Formula & Symmetry & Case & Functional & Remark & Result \\
\hline
rhombohedral ordered AlP$_{0.2}$Sb$_{0.8}$ & R3m & 3 GPa & PBEsol & - & softest optical mode frequency at q = 0 (negative if unstable) 35.03 1/cm; lattice thermal conductivity (κ$_{xx}$ + κ$_{yy}$ + κ$_{zz}$)/3 at 300 K 17.28 W m⁻¹ K⁻¹; lattice contribution to the thermal conductivity normal to the c axis at 300 K 19.14 W m⁻¹ K⁻¹; average lattice thermal conductivity of the isotopically pure crystal at 300 K 17.49 W m⁻¹ K⁻¹ \\
hexagonal YScCTe & P6$_{3}$mc & - & HSE06 & - & average DOS within approximately ±0.2 eV of the Fermi level 0.109 states/eV per atom \\
hexagonal Ti$_{6}$Ge$_{2}$Si & P-62m & - & r2SCAN & doubtful: it includes the strain energy of another functional's geometry & E$_{form}$ -0.71 eV atom⁻¹ \\
tetragonal barium tungstate & - & - & LDA & - & calculated electronic band gap 4.74 eV \\
ZrCu5 & F-43m & - & LDA & - & E$_{form}$ -0.15 eV atom⁻¹ \\
cubic MgYCuZn & F-43m & using the MgScCuZn cell parameters & r2SCAN & - & softest optical mode frequency at q = 0 (negative if unstable) 125.3 1/cm \\
rhombohedral B$_{2}$PSb & R3m & uniaxially strained by +1% along [0001] & WC & - & calculated electronic band gap 0.21 eV \\
ScInN2 & Pmmn & - & WC & doubtful & m$_{h}$* (harmonic average over directions) 0.589 m0 \\
Nb5Mo & Cmmm & -3.6% uniaxial strain along [010] & HSEsol & doubtful: differences from other cells or methods may come from unequal k-meshes, smearings or other settings & average DOS within approximately ±0.2 eV of the Fermi level 0.963 states/eV per atom; strain energy per atom 5.730 meV/atom; axial stress under uniaxial loading (tensile positive) -1.853 GPa \\
tetragonal ordered Ru$_{2}$ZnSn$_{0.5}$Ge$_{0.5}$ & P4/mmm & - & PBEsol & - & B$_{0}$ 218 GPa \\
tetragonal YV$_{2}$Ga$_{2}$ & I4/mmm & 5 GPa & WC & - & average DOS within approximately ±0.2 eV of the Fermi level 0.969 states/eV per atom \\
tetragonal W$_{2}$IrRu & I4/mmm & - & PBEsol & - & Θ$_{D}$ (elastic) 409.4 K \\